Crystal, Space group, System, Theory, Remark, Result
CoPtCu5, No. 160, +1.2% biaxial strain parallel to (0001), PBEsol, doubtful, energy relative to the unstrained cell 4.119 meV/atom
Ba2ZnSeO6, No. 225, uniaxial strain ∥ [001]: -1.2%, r2SCAN, -, "energy relative to the unstrained cell 0.353 meV/atom; uniaxial stress, positive in tension -0.783 GPa"
KMgBiI6, No. 149, +0.5% biaxial strain parallel to (0001), PET-OMAD-S (machine-learned potential), -, "energy relative to the unstrained cell 0.148 meV/atom; mean in-plane stress, positive in tension 0.116 GPa"
SnTaO3, C2, +0.8% biaxial strain in the (100) plane, r2SCAN, -, "energy relative to the unstrained cell 0.598 meV/atom; mean in-plane stress, positive in tension 0.633 GPa"
CoPdNi, No. 44, -0.8% biaxial strain parallel to (001), EAM (force field), -, "energy relative to the unstrained cell 1.170 meV/atom; mean in-plane stress, positive in tension -1.879 GPa"
KBe2F5, No. 5, uniaxial strain ∥ [001]: -1%, r2SCAN, -, "energy relative to the unstrained cell 0.272 meV/atom; uniaxial stress, positive in tension -0.244 GPa"
CdHg4Se5, No. 82, "(001) plane strained biaxially by -4.5%, remaining dimensions unchanged", Stillinger-Weber (force field), -, "energy relative to the unstrained cell 43.92 meV/atom; mean in-plane stress, positive in tension -6.037 GPa"
Hg3ZnS2Se2, No. 35, uniaxial strain ∥ [100]: -3%, mBEEF, -, "energy relative to the unstrained cell 6.369 meV/atom; uniaxial stress, positive in tension -2.268 GPa"
Ba2BiTaO6, No. 25, uniaxial strain ∥ [010]: -2%, PBEsol, -, "energy relative to the unstrained cell 1.429 meV/atom; uniaxial stress, positive in tension -1.232 GPa"
COTe, No. 160, uniaxial strain ∥ [11-20]: -1%, rVV10, -, "energy relative to the unstrained cell 0.083 meV/atom; uniaxial stress, positive in tension -0.102 GPa"
magnesium metagermanate ilmenite, -, uniaxial strain ∥ [1-100]: -1%, PET-OMAD-S (machine-learned potential), -, "energy relative to the unstrained cell 0.866 meV/atom; uniaxial stress, positive in tension -2.834 GPa"
niobia (Nb2O5), No. 51, +2% biaxial strain parallel to (001), MACE-MPA-0 (machine-learned potential), -, "energy relative to the unstrained cell 11.91 meV/atom; mean in-plane stress, positive in tension 7.055 GPa"